Simulation summary

## cubic Fe3 Ge1 (No. 225)
r²SCAN results
remark: doubtful
total magnetization of the cell: 28.32 μB

## cubic As1 Au1 Ba2 (No. 225)
HSE results
calculated E_gap: 0.9 eV

## monoclinic Au2 Cu2 Pd1 (No. 12)
GGA-PBEsol results
atomic volume: 15 Å3/atom

## rhombohedral Cd2 S6 Se1 Zn5 (No. 160), neutral Se antisite on the Zn site (SeZn) (site 1 of 5), 42-atom supercell
HSE results
calculated width of the largest electronic gap close to EF: 1.831 eV
calculated occupied-unoccupied gap: 1.831 eV

## monoclinic Cu1 Ir2 Zn3 (No. 10)
r2SCAN+D3(BJ) results
atomic volume: 13 Å3/atom

## tetragonal As1 Sc4 Se3 (No. 139), (100) face, 5.4-Å-thick slab
GGA-PBEsol results
calculated E_gap: 0.0 eV

## V2Fe (P-3m1), (11-20) surface, 8.1 Å film
HISS results
WF: 4.9 eV

## D022 TaAl3 (I4/mmm), Ti substituting for Al (site 1 of 2), 6.67% Ti
rev-vdW-DF2 results
average DOS within approximately ±0.4 eV of the Fermi level: 0.291 states/eV per atom

## monoclinic O3 Sr1 Tc1 (No. 12), (001) face, 8.2-Å-thick slab
r²SCAN results
ionization potential: 3.9 eV

## trigonal Au2 Ba3 P4 Zn2 (No. 164), Ag replacing Zn (AgZn), sublattice concentration 1/8
PET-OMat-S (machine-learned potential) results
substitution energy: 0.5 eV

## tetragonal lithium bromide (LiBr) (No. 136), S replacing Br (SBr), sublattice concentration 1/16
r²SCAN results
total magnetization of the cell: 1 μB
maximum spin magnetic moment on a single atom: 0.516 μB

## tetragonal Hf1 N2 Sc1 (No. 123), vanadium replacing Hf, sublattice concentration 1/8
GGA-PBEsol results
remark: doubtful
substitution energy: 2.1 eV

## tetragonal Fe4 Hf5 Mn1 (No. 123), (110) face, 8.8-Å-thick slab
GGA-PBEsol results
mean distance to the closest neighbouring atom: 2.606 angstrom
film thickness measured between the outermost atomic centers: 6.674 angstrom
smallest interatomic separation: 2.544 angstrom

## Mg3CdHf4Bi4 (Amm2)
GGA-PBEsol results
average DOS within approximately ±0.4 eV of the Fermi level: 0.456 states/eV per atom
mixing energy relative to MgHfBi and CdHfBi in the I4/mmm structure: 2.454 meV atom⁻¹

## orthorhombic Ge1 Mo1 Zr1 (No. 62), (001) face, 16.6-Å-thick slab
r²SCAN results
surface energy per unit area: 2.3 J/m²

## PtPd2Ge4 (R-3m), Au substituting for Pt, 1 in 4
BEEF-vdW results
remark: doubtful: it includes the strain energy of another functional's geometry
substitution energy: 1.0 eV

## tetragonal Cd1 Sn4 Te5 (No. 87), (100) face, 9.8-Å-thick slab
r²SCAN results
calculated smallest direct gap: 0.740 eV

## orthorhombic Au6 Cu5 (No. 71)
GGA-PBEsol results
atomic volume: 15 Å3/atom

## monoclinic Hf2 S3 Se1 (No. 6)
r2SCAN+D3(BJ) results
formation enthalpy: -1.8 eV atom⁻¹

## LaSe2 (Immm), (100) surface, 4.3 Å film
DFT-LDA results
ionization potential: 5.2 eV

## orthorhombic As1 Cu1 Pd1 Sb1 Sr1 (No. 67), P replacing As (PAs), sublattice concentration 1/6
GGA-PBEsol results
average DOS within approximately ±0.4 eV of the Fermi level: 0.437 states/eV per atom

## monoclinic Ge1 I2 Sr4 Te1 (No. 10), neutral I self-interstitial (Iᵢ), 32-atom host supercell, chemical potentials taken from the elemental phases
HSE results
remark: doubtful: it includes the strain energy of another functional's geometry
formation enthalpy: -1.1 eV

## tetragonal C1 Hf1 N1 Ti1 (No. 123), (110) face, 8.8-Å-thick slab
r2SCAN+rVV10 results
remark: doubtful: it includes the strain energy of another functional's geometry
surface energy per unit area: 1.9 J/m²

## RhBiSe (P213), Pt substituting for Rh, 1 in 8
HSE results
calculated width of the largest electronic gap close to EF: 0.514 eV
calculated occupied-unoccupied gap: 0.000 eV